| Compound | Case | Functional | Remark | Result |
|---|---|---|---|---|
| adsorbate-free Ti (0001) facet | Cl atom (in Cl2Hf; bonded to Hf, and to 2 Ti of the surface; one of 2 alike) of reacted HfCl4 (split into Cl2Hf (on Ti) and 2 × Cl (on Ti)), coverage = 0.84/nm2 | r²SCAN ΔSCF on r²SCAN+rVV10 geometries | not checked against measurements; other products may be lower | core-level Cl 2p3/2 binding-energy shift (relative to Cl bonded to Hf in gaseous HfCl4, after adding the adsorbate-free surface's work function) -1.81 eV; initial-state part of the Cl 2p3/2 shift (relative to Cl bonded to Hf in gaseous HfCl4, after adding the adsorbate-free surface's work function) 0.93 eV; final-state (screening) part of the Cl 2p3/2 shift (relative to Cl bonded to Hf in gaseous HfCl4, after adding the adsorbate-free surface's work function) -2.74 eV |
| bare diamond(100), with symmetric dimers (2×1) | Cl atom (bonded to Mo, and to C of the surface) of intact adsorbed MoO2Cl2, coverage 0.99 per nm² | HSE06 ΔSCF on r²SCAN+rVV10 geometries | not checked against measurements; partly dissociated, with a bond stretched by over 18% | core-level Cl 2p3/2 binding-energy shift (relative to Cl bonded to Mo in gaseous MoO2Cl2) -0.94 eV |
| bare anatase TiO2(101) | Cl atom (bonded to Mo, and to Ti of the surface; Cl-Mo 2.86 Å, Cl-surface Ti 2.39 Å) of intact adsorbed MoOCl4, coverage 0.86 per nm² | HSE06 ΔSCF on r²SCAN+rVV10 geometries | not checked against measurements; partly dissociated, with a bond stretched by over 18%; at best metastable, as a reacted form is lower | core-level Cl 2p3/2 binding-energy shift (relative to Cl bonded to Mo in gaseous MoOCl4) -2.42 eV |
| hydroxylated β-Ga2O3(010) surface with 5.8 terminal and 5.8 bridging OH groups per nm² | Cl atom (bonded to Ga of the surface; accepting 3 H bonds from O) of reacted SiMe3Cl (split into C3H9Si (on O) and Cl (on Ga)), coverage = 0.73/nm2 | r²SCAN ΔSCF on r²SCAN+rVV10 geometries | not checked against measurements; other products may be lower | core-level Cl 2p3/2 binding-energy shift (relative to Cl bonded to Si in gaseous SiMe3Cl) -1.91 eV; initial-state part of the Cl 2p3/2 shift (relative to Cl bonded to Si in gaseous SiMe3Cl) -0.39 eV; final-state (screening) part of the Cl 2p3/2 shift (relative to Cl bonded to Si in gaseous SiMe3Cl) -1.52 eV |
| β-Si3N4(0001) with 6.0 NH2 and 6.0 NH per nm² | Cl atom (in BClH3N2; bonded to B; accepting an H bond from N) of the adsorbed product of the step N-BCl2* + N2H4 → N-BCl(NHNH2)* + HCl (earlier: BCl3 binds at N-H and loses Cl as HCl), coverage 0.67 per nm² | r²SCAN ΔSCF on r²SCAN+rVV10 geometries | not checked against measurements; the product may have lower forms | core-level Cl 2p3/2 binding-energy shift (relative to Cl bonded to B in gaseous BCl3) -3.00 eV; initial-state part of the Cl 2p3/2 shift (relative to Cl bonded to B in gaseous BCl3) -1.87 eV; final-state (screening) part of the Cl 2p3/2 shift (relative to Cl bonded to B in gaseous BCl3) -1.13 eV |
| adsorbate-free Rh (111) facet | Cl atom (bonded to W, and to Rh of the surface) of intact adsorbed WOCl4, coverage = 1.01/nm2 | PBEsol ΔSCF on r²SCAN+rVV10 geometries | not checked against measurements; partly dissociated, with a bond stretched by over 18%; at best metastable, as a reacted form is lower | core-level Cl 2p3/2 binding-energy shift (relative to Cl bonded to W in gaseous WOCl4, after adding the adsorbate-free surface's work function) -1.76 eV |
| Si0.5Ge0.5(100)-(2×1), with one Cl on each dimer atom | Cl atom (bonded to Si of the surface) of reacted ClF3 (split into Cl (on Si) and 3 × F (on Si)), coverage 0.82 per nm² | PBEsol ΔSCF on r²SCAN+rVV10 geometries | not checked against measurements; one random arrangement of the alloy; other products may be lower | core-level Cl 2p3/2 binding-energy shift (relative to Cl bonded to 3 F in gaseous ClF3) -7.29 eV |
| a-HfO2 with F coverage of 6.7 nm⁻² | Cl atom (bonded to Zr, and to 2 Hf of the surface) of intact adsorbed ZrCl4, coverage = 0.84/nm2 | r²SCAN ΔSCF on r²SCAN+rVV10 geometries | not checked against measurements; one small patch, and a learned potential made the glass; the surface is metastable, as it has a lower form; a bond of the surface opens | core-level Cl 2p3/2 binding-energy shift (relative to Cl bonded to Zr in gaseous ZrCl4) -0.99 eV; initial-state part of the Cl 2p3/2 shift (relative to Cl bonded to Zr in gaseous ZrCl4) 0.23 eV; final-state (screening) part of the Cl 2p3/2 shift (relative to Cl bonded to Zr in gaseous ZrCl4) -1.22 eV |
| hydroxyl-terminated α-Al2O3(0001) at a bridging OH coverage of 15.3 nm⁻² | Cl atom (bonded to Nb; accepting an H bond from O; one of 5 alike) of intact adsorbed NbCl5, coverage = 0.73/nm2 | PBEsol ΔSCF on r²SCAN+rVV10 geometries | not checked against measurements; a bond of the surface opens | core-level Cl 2p3/2 binding-energy shift (relative to Cl bonded to Nb in gaseous NbCl5, a mean over 5 such atoms) -2.73 eV |
| In0.5Ga0.5As(110) (clean surface) | Cl atom (bonded to Ga of the surface) of reacted Si2Cl6 (split into Cl5Si2 (on As) and Cl (on Ga)), coverage = 0.69/nm2 | PBEsol ΔSCF on r²SCAN+rVV10 geometries | not checked against measurements; the alloy is an ordered stand-in; other products may be lower | core-level Cl 2p3/2 binding-energy shift (relative to Cl bonded to Si in gaseous Si2Cl6) -3.60 eV |
| bare Si(111) reconstructed 2×2 with adatoms and rest atoms | Cl atom (bonded to Si of the surface) of reacted BCl3 (split into BCl2 (on Si) and Cl (on Si)), coverage = 0.65/nm2 | r²SCAN ΔSCF on r²SCAN+rVV10 geometries | not checked against measurements; the real surface's full reconstruction is left out; other products may be lower | core-level Cl 2p3/2 binding-energy shift (relative to Cl bonded to B in gaseous BCl3) -2.85 eV; initial-state part of the Cl 2p3/2 shift (relative to Cl bonded to B in gaseous BCl3) -0.45 eV; final-state (screening) part of the Cl 2p3/2 shift (relative to Cl bonded to B in gaseous BCl3) -2.40 eV |
| bare MgO(100) | Cl atom (in Cl3Si; bonded to Si; Cl-Si 2.11 Å) of the adsorbed product of the step Si2Cl6 → SiCl3* + SiCl3* (SiCl3 = trichlorosilyl), coverage 0.71 per nm² | r²SCAN ΔSCF on r²SCAN+rVV10 geometries | not checked against measurements; the product may have lower forms | core-level Cl 2p3/2 binding-energy shift (relative to Cl bonded to Si in gaseous Si2Cl6) -3.42 eV; initial-state part of the Cl 2p3/2 shift (relative to Cl bonded to Si in gaseous Si2Cl6) -2.43 eV; final-state (screening) part of the Cl 2p3/2 shift (relative to Cl bonded to Si in gaseous Si2Cl6) -0.99 eV |